Calculated properties

The reaction O-Nb(OEt)4* + H2O → O-Nb(OH)(OEt)3* + EtOH (co-reactant's ligand exchange; following O-H* + Nb(OEt)5 → O-Nb(OEt)4* + EtOH; the grafted Nb is bonded to one O and one OH of the surface) on α-cristobalite SiO2(101) with a single-silanol density of 4.9 nm⁻² (cell area 1.63 nm²) was studied in r²SCAN+rVV10, where its lower bound for the imaginary frequency ν‡ at the saddle point equals 318 cm-1.